Computed values

amorphous Si3N4 with 4.3 NH2 and 4.3 NH per nm² versus amorphous SiO2 with 4.1 OH per nm², initial uptake of (1,3-cyclohexadiene)(p-cymene)ruthenium with no inhibitor, precursor at 10 Pa
functional: transition-state theory on r²SCAN+rVV10 (no better than guessing on published processes)
remark: this method missed its lab check on sticking probabilities; first steps on ideal surfaces, not a film's selectivity; one patch of a glass that a learned potential made; the limits are for a further step that takes 1 s or no time; the slab has a lower form; this approach missed its lab check on selectivity; uptake on Si3N4 may be too low; uptake on SiO2 may be too low
lower limit of lg(r_Si3N4/r_SiO2) at 150 °C: -16.3
lower limit of lg(r_Si3N4/r_SiO2) at 250 °C: -15.5
lower limit of lg(r_Si3N4/r_SiO2) at 350 °C: -14.9
upper limit of log10 of the uptake rate on Si3N4 over that on SiO2 at 150 °C: -5.1
upper limit of log10 of the uptake rate on Si3N4 over that on SiO2 at 250 °C: -1.2
upper limit of log10 of the uptake rate on Si3N4 over that on SiO2 at 350 °C: 1.5